First-principles data

crystal	case	theory	remark	result
NH2 adsorbed on O-precovered Ru(10-15) with 8.9 O atoms per nm²	surface cell area 1.35 nm²	rev-vdW-DF2	this method missed its lab check on clean surfaces; the layer rearranges into a higher form than its reference, and a lower one may exist; the search may have missed a lower arrangement of the layer	formation energy relative to NH3(g) and H2(g) -0.77 eV; shift in adsorption energy vs. the clean surface (positive if weaker) 0.51 eV
amorphous InGaZnO4 with one O atom replaced by F	O site with Zn–O = 1.97 Å and In–O = 2.06, 2.20, 2.21 Å before defect formation, EF = E_CBM, chemical potentials from ½F2 and ½O2	HISS	a learned potential made the glass; not checked against measurements; one site in one model	E^f (q = +1) 0.05 eV
adsorbed MoH on Mo(110)	-	optB88-vdW//rev-vdW-DF2	the same calculation in rev-vdW-DF2 missed its lab check	formation energy from bulk Mo and gaseous H2 0.53 eV
atomic H coadsorbed with 4.0 preadsorbed CH3C per nm² on Rh(111)	surface cell area 1.01 nm²	rev-vdW-DF2	this method missed its lab check on clean surfaces	ΔE_form, H2(g) reference -0.54 eV; shift in adsorption energy vs. the clean surface (positive if weaker) -0.02 eV